First-principles data

formula & space group & functional & energy separation between the two highest valence bands [eV] \\
\hline
YMoN3 & C2/c & r2SCAN meta-GGA & 0.13 \\
KNaAl$_{2}$O(AsO$_{4}$)$_{2}$ & Pnma & r2SCAN meta-GGA & 0.00 \\
C$_{6}$H$_{8}$CaN$_{2}$O$_{8}$S$_{2}$ & P$\bar{1}$ & r2SCAN+rVV10 & 0.02 \\
AgTeF5 & C2/c & r2SCAN meta-GGA & 0.50 \\
RbPrHP$_{3}$O$_{10}$ & P$\bar{1}$ & r2SCAN meta-GGA & 0.09 \\
C$_{16}$H$_{24}$N$_{6}$O$_{10}$ & P$\bar{1}$ & r2SCAN+rVV10 & 0.45 \\
CsBCl4 & P42/nmc & r2SCAN+rVV10 & 0.00 \\
SrGaH$_{5}$ & Pnma & r2SCAN meta-GGA & 0.00 \\
CaB4Se7 & Pmn21 & r2SCAN meta-GGA & 0.00 \\
boron nitride & F$\bar{4}$3m & r2SCAN meta-GGA & 0.00 \\
AgS2 & Cc & r2SCAN meta-GGA & 0.00 \\
AcBrF2 & Cmcm & r2SCAN meta-GGA & 0.39 \\